Calculated properties

According to HSE06@PBE, InGaAl2O6 [R3] (-1.5% uniaxial strain along [11-20]) has a calculated smallest direct gap of 4.820 eV.

At the DFT-HSE06 level, GaAs [P6₃mc] (same cell size and shape as GaP) shows a calculated smallest direct gap of 1.820 eV. As measured, unstrained GaAs (cubic, F-43m) has a band gap of 1.4 eV (298 K).

At the DFT (LDA) level, Ge2SiN4 [I-42d] (+2% biaxial strain in the (001) plane) shows a calculated smallest direct gap of 2.400 eV.

At the DFT-PBEsol level, HfSi2N4 [Cc] shows a calculated smallest direct gap of 1.952 eV.

At the HSE06@PBE level, GeSi₃O₈ [C2] ((001) plane strained biaxially by +0.8%) shows a calculated smallest direct gap of 6.714 eV.

According to HSEsol, BiAlO₃ [I4/mcm] (same cell size and shape as InAlO₃) has a calculated smallest direct gap of 2.974 eV.

At the DFT-r2SCAN level, a sheet of MoO₂ (strained +1% along both in-plane axes) shows a calculated smallest direct gap of 1.912 eV.

At the DFT-HSE06 level, a sheet of ScSbSeTe₂ shows a calculated smallest direct gap of 1.364 eV.